Calculated properties

We ran HSE06 on the (001) double perovskite Ca3TeO6 surface (outermost layer O, subsurface O and CaTe, from the bulk band edges) and found that its ionization energy is 7.0 eV.
When the (100) surface of BaZrO3 (space group I4/mcm) (ending in O over BaZrO, from the bulk band edges) is calculated with r2SCAN, the ionization energy is 6.3 eV.